Simulation summary

## trigonal ordered Si0.5Ge0.5 (P3m1), P substituting for Ge (P_Ge) (site 1 of 3), 1 out of 12
r2SCAN meta-GGA results
remark: doubtful: it includes the strain energy of another functional's geometry
substitution energy: 0.36 eV

## trigonal Ti4BNS2 (P-3m1), As substituting for N (As_N), 1 out of 4
GGA-PBE results
remark: doubtful: it includes the strain energy of another functional's geometry
substitution energy: 3.15 eV

## rhombohedral ordered GaP0.25As0.75 (R3m), Si substituting for Ga (Si_Ga) (site 4 of 4), biaxial ε∥ = -0.5% in (0001) ({111} in cubic indices), 1/16 substitution
SevenNet-0+D3(BJ) (machine-learned potential) results
substitution energy: 0.49 eV

## D019 Co3Mo (P63/mmc), Fe substituting for Co (Fe_Co), 1 out of 18
GGA-PBE results
substitution energy: 0.12 eV

## monoclinic SnGeSiN4 (Pm), Bi substituting for Ge (Bi_Ge) (site 2 of 2), 1 out of 4
MACE-MPA-0 (machine-learned potential) results
substitution energy: 2.27 eV

## LiPSe2 (Cc), As substituting for Se (2-fold site), under +2.4% of biaxial strain in the (100) plane (on the ordered crystal's own axes), 1 in 16
PET-OMat-S (machine-learned potential) results
substitution energy: 0.90 eV

## monoclinic Al4ScYN6 (Cm), Ge substituting for N (Ge_N) (site 2 of 4), 1 out of 18
GGA-PBEsol results
substitution energy: 6.54 eV

## orthorhombic W3GeSi5 (Fmm2), As substituting for Si (As_Si) (next to 3 Ge, 2 Si and 5 W), 1 out of 15
GGA-PBE results
substitution energy: 1.13 eV

## wurtzite indium nitride (P63mc), Si substituting for In (Si_In), 1 out of 18
MACE-MPA-0 (machine-learned potential) results
substitution energy: -2.02 eV

## cubic VTl3Se4 (I-43m), P substituting for Se (P_Se), 1 out of 16
GGA-PBEsol results
substitution energy: 2.20 eV

## tetragonal AlCu2Co (P4mm), Mn substituting for Cu (Mn_Cu) (next to 2 Al, 4 Co and 8 Cu), 1 out of 16
PET-OMat-S (machine-learned potential) results
substitution energy: -0.13 eV

## trigonal AlTaHfC (P-3m1), In substituting for Al (In_Al), 1 out of 8
GGA-PBE results
substitution energy: 0.36 eV

## InCu3O2 (R-3m), Cl substituting for O, 1 in 8
GGA-PBE results
remark: doubtful: it includes the strain energy of another functional's geometry
substitution energy: 1.02 eV

## Ge3Si (P3m1), Al substituting for Ge (site 5 of 9), 1 in 27
GGA-PBE results
remark: doubtful: it includes the strain energy of another functional's geometry
substitution energy: 0.31 eV

## rhombohedral ordered CoSi0.25Ge0.75 (R3), Ga substituting for Si (Ga_Si), 1 out of 4
PET-OMAD-S (machine-learned potential) results
substitution energy: 0.52 eV

## rhombohedral AlGaO3 (R3c), Pb substituting for Ga (Pb_Ga), 1 out of 8
rSCAN results
remark: doubtful: it includes the strain energy of another functional's geometry
substitution energy: 4.71 eV

## orthorhombic WTaN2 (Pmm2), C substituting for N (C_N) (next to 4 Ta and 2 W), 1 out of 16
PET-OMat-S (machine-learned potential) results
substitution energy: 0.39 eV

## rhombohedral manganese sulfide (R-3m), N substituting for S (N_S), 1 out of 14
GGA-PBEsol results
substitution energy: 0.88 eV

## trigonal ZrHf2Se5Te (P3m1), Bi substituting for Te (Bi_Te), 1 out of 4
rev-vdW-DF2 results
remark: doubtful: it includes the strain energy of another functional's geometry
substitution energy: 1.46 eV

## orthorhombic IrSbS (Pmn21), Cl substituting for S (Cl_S), 1 out of 8
PET-OMat-S (machine-learned potential) results
substitution energy: 0.85 eV

## monoclinic MoSSe (Cm), As substituting for S (As_S) (site 4 of 4), 1 out of 8
r2SCAN meta-GGA results
remark: doubtful: it includes the strain energy of another functional's geometry
substitution energy: 1.87 eV

## monoclinic ordered Ge0.5Si2.5N4 (Pm), Se substituting for N (Se_N) (site 7 of 8), 1 out of 16
GGA-PBEsol results
substitution energy: 6.01 eV

## hexagonal ordered W0.5Mo0.5STe (P-6m2), Ta substituting for Mo (Ta_Mo), 1 out of 4
PBE+D3(BJ) results
substitution energy: -1.34 eV

## monoclinic ordered Sn0.2Si0.3Ge0.5 (Cm), P substituting for Ge (P_Ge) (site 2 of 5), 1 out of 15
r2SCAN meta-GGA results
remark: doubtful
substitution energy: 0.58 eV